DFT results

hybrid DFT (HSE06) run on cobalt, (0001) surface slab, about 10 Å thick, with Ir for the outermost Co finished: work function = 5.4 eV
DFT (r2SCAN) run on tetragonal AlO6Ta2 in No. 136, (100) face, 7.0 Å film finished: work function = 4.0 eV
hybrid DFT (HSE06) run on hexagonal B3Ir in No. 194, (11-20) face, 7.3 Å film finished: work function = 5.4 eV
DFT (r2SCAN) run on tetragonal AgAu2BaGa in No. 119, (100) face, 8.9 Å film finished: work function = 3.4 eV
DFT (r2SCAN) run on Au2Ag8Zn, (001) film, about 12 Å thick (on the ordered crystal's own axes) finished: work function = 4.3 eV
r²SCAN+SOC run on tetragonal MgNbPt2 in No. 123, (110) face, 10.1 Å film finished: work function = 4.4 eV
hybrid DFT (HSE06) run on orthorhombic NiRu4 in No. 71, (001) face, 6.5 Å film finished: work function = 4.2 eV
HISS+SOC run on orthorhombic GaNiV4 in No. 65, (010) face, 12.4 Å film finished: work function = 4.5 eV